tetragonal MgAu14Al (P4/mmm, No. 123), neutral V_Au (site 5 of 5), supercell of 32 atoms; LDA; DOS within ~0.4 eV of EF: 0.314 states/eV per atom
rhombohedral Ga3PSb2 (R3, No. 146), neutral O_i, relative to the pure elements, supercell of 24 atoms; HSE06 (remark: doubtful: it includes the strain energy of another functional's geometry); E_form: -1.88 eV